Formula	Space group	Theory	ε1 at 633 nm	Imaginary dielectric function ε2(633 nm)
ordered Ni3Ge0.5Si0.5	P4/mmm, tetragonal	r²SCAN	-15	31
Pt4Au	R-3m, rhombohedral	r²SCAN	-19	21
Co2MoGa	P4/mmm, tetragonal	r²SCAN	4.9	21
Cu6AlSi	P4/mmm, tetragonal	r²SCAN	-12	11
La4Mg7Ge6	C2/m, monoclinic	r²SCAN	8.8	21
La3PTe2	C2/m, monoclinic	r²SCAN+rVV10	4.1	1.8
Sc3Ru3Ge2As	P-62m, hexagonal	r²SCAN	11	18
YZrAg	Cmcm, orthorhombic	r²SCAN	-3.3	20
Ca4AuAl	P21/m, monoclinic	r²SCAN	-8.8	11
Sc5Rh2	C2/c, monoclinic	r²SCAN	-0.87	18
YRuAl5	P4/mmm, tetragonal	r²SCAN	-0.60	17
TiRhIrZn	F-43m, cubic	r²SCAN	2.4	22
NiRhCuSn	F-43m, cubic	r²SCAN	-1.0	13
BaMgCu	P-62m	r²SCAN	-10	13
CdP3	Pmmn, orthorhombic	r²SCAN	7.7	1.5
LaFeGe3	I4mm, tetragonal	r²SCAN	5.4	23
Ti4ZnGa5	P4/m, tetragonal	r²SCAN	3.9	20
FeIr4Zn2Ge	P4/mmm	r²SCAN	6.9	22
LaIrIn	Pnma	r²SCAN	4.0	19
Pd8Ga2Sb	C2/m, monoclinic	r²SCAN	-5.5	16
CoNi2Cu	Pmmm, orthorhombic	r²SCAN	-15	20
Sr3Rh2Zn4	C2/m	r²SCAN	-3.7	13
ScHfIn	I4mm, tetragonal	r²SCAN	3.4	21
YAu8Al4	I4/mmm, tetragonal	r²SCAN	-11	18
Pt6AlGe	I-42m	r²SCAN	5.9	30
CuPdSe4	C2/m, monoclinic	r²SCAN	-15	20
ordered Mg2RhSn0.5Si0.5	P-6m2, hexagonal	r²SCAN	-1.2	16
Na3Sr2YbBi3	Amm2, orthorhombic	r²SCAN+rVV10	16	4.3
cubic Laves phase SrPd2	-	r²SCAN	-0.84	24
RbCH4	Pnma, orthorhombic	r²SCAN+rVV10	-1.4	0.31
PtAsBr	P42/mmc, tetragonal	r²SCAN+rVV10	5.1	5.2
TlAgZrTeSeS	P21/m, monoclinic	r²SCAN+rVV10	17	5.9